Simulation summary

Within PBEsol, InPt2Y2 in No. 127 is found to have a unit-cell parameter a of 7.696 Å, a unit cell dimension c of 3.608 Å, a density ρ of 10.61 g cm⁻³ and a mean nearest-neighbor separation of 2.865 Å.